DFT results

* Cr4OF11 (space group P1): r2SCAN+U and HSE06 (remark: signs depend on the cell's orientation) d$_{21}$ 0.3 pC/N, d$_{22}$ -0.2 pC/N, d$_{23}$ -0.2 pC/N, d$_{24}$ -0.4 pC/N, d$_{25}$ 0.3 pC/N, d$_{26}$ -0.3 pC/N
* LiTlHPO$_3$ (space group C2): r2SCAN+rVV10 and r2SCAN (remark: signs depend on the cell's orientation) d$_{14}$ 8.8 pC/N, d$_{16}$ -7.9 pC/N, d$_{21}$ 4.2 pC/N, d$_{22}$ -3.8 pC/N, d$_{23}$ -1.0 pC/N, d$_{25}$ 3.6 pC/N
* AgIn$_4$GaSe$_8$ (space group P-42m): r2SCAN+rVV10 and r2SCAN (remark: signs depend on the cell's orientation) d$_{14}$ -12.2 pC/N, d$_{36}$ -11.5 pC/N
* ZnAl$_2$Te$_3$Se (space group P1): r2SCAN+rVV10 and r2SCAN (remark: signs depend on the cell's orientation) d$_{11}$ 0.3 pC/N, d$_{12}$ -0.2 pC/N, d$_{13}$ -0.1 pC/N, d$_{14}$ 1.9 pC/N, d$_{15}$ 1.0 pC/N, d$_{16}$ 0.1 pC/N
* YScO2(O2) (space group Cm): r2SCAN meta-GGA (remark: signs depend on the cell's orientation) d$_{11}$ 5.5 pC/N, d$_{12}$ -5.6 pC/N, d$_{13}$ 0.6 pC/N, d$_{15}$ 5.1 pC/N, d$_{24}$ -0.7 pC/N, d$_{26}$ -4.5 pC/N
* Bi$_{12}$SnO$_{20}$ (space group I23): r2SCAN meta-GGA (remark: signs depend on the cell's orientation) d$_{14}$ 37.0 pC/N
* AlTa3(PO4)6 (space group R3): r2SCAN meta-GGA (remark: signs depend on the cell's orientation) d$_{11}$ 0.0 pC/N, d$_{14}$ -0.9 pC/N, d$_{15}$ 0.8 pC/N, d$_{22}$ 0.3 pC/N, d$_{31}$ 0.3 pC/N, d$_{33}$ -1.8 pC/N
* CsErSiS$_4$ (space group P2$_1$2$_1$2$_1$): r2SCAN+rVV10 and r2SCAN (remark: signs depend on the cell's orientation) d$_{14}$ 0.5 pC/N, d$_{25}$ 3.3 pC/N, d$_{36}$ -2.1 pC/N